Calculated properties

## Pt5Al (No. 123)
WC results
density of states within about 0.2 eV of the Fermi energy: 1.137 states/eV per atom

## Nb2GaN (No. 194)
HSEsol results
density of states within about 0.2 eV of the Fermi energy: 0.318 states/eV per atom